First-principles data

Task: estimate the DFT-PBEsol result for the band of the C-O stretch of CO bonded to Ru (the lower in wavenumber of 2 such; one mode per cell) at the reacting site after the step O-Ru(C5H5)(CO)2* + H2O → O-Ru(OH)(CO)2* + CpH (earlier: RuCpEt(CO)2 binds at O-H and loses Et as C2H6) on α-cristobalite SiO2(101) surface with 4.9 single silanol groups per nm² (1.6 nm² surface cell) (remark: such values missed their lab check in r2SCAN+rVV10; the product may have lower forms).
Answer: wave number (harmonic) 2030 cm^-1